Calculated properties

| Formula | System | Method | Remark | Outward E<sub>kin</sub> of N after escape (estimate for 8.088 eV recoil) [eV] | Outward E<sub>kin</sub> of N after escape (estimate for 10.37 eV recoil) [eV] |
|---|---|---|---|---|---|
| uncovered VN(100) substrate | recoil ejection of N from the surface, outward normal impulse on the nitrogen atom, bound to the surface via 5 vanadium neighbors and recessed 0.09 Å from the highest atom, 0.67 nm² simulation cell at 0 K | r²SCAN molecular dynamics | not checked against measurements; r2SCAN probably overstates the slab's magnetism | 0.21 | 2.74 |